{"compound": "ScVWO7", "space_group": "C2/m", "method": "r²SCAN+rVV10", "calculated density [g/cm^3]": 4.89, "E_compound − E_competing phases [meV atom⁻¹]": 54, "cohesive energy (E_coh) [eV per atom]": 6.54}
{"compound": "PbSnI3", "space_group": "P-3m1", "method": "HSE06 with spin-orbit coupling", "theoretical energy band gap [eV]": 0.20}
{"compound": "Zr2VO5", "space_group": "Cc", "method": "r²SCAN+U", "shear modulus of elasticity [GPa]": 65, "modulus of elasticity in tension [GPa]": 171}
{"compound": "SrB2O3(OH)2", "space_group": "P2/c", "method": "r²SCAN+rVV10", "shear modulus of elasticity [GPa]": 52, "modulus of elasticity in tension [GPa]": 134}
{"compound": "Zn3MoO6", "space_group": "P1", "method": "DFT-r2SCAN", "E_form [eV per atom]": -1.79}
{"compound": "HfTi3N", "space_group": "Pmn21", "method": "DFT-r2SCAN", "calculated density [g/cm^3]": 7.18, "E_compound − E_competing phases [meV atom⁻¹]": 53, "cohesive energy (E_coh) [eV per atom]": 5.88, "density of states at the Fermi level [per eV per atom]": 0.59}
{"compound": "SrGe4", "space_group": "P21/m", "method": "r²SCAN+rVV10", "B0 [GPa]": 45}
{"compound": "SiSe3", "space_group": "P21/c", "method": "r²SCAN+rVV10", "theoretical energy band gap [eV]": 1.76}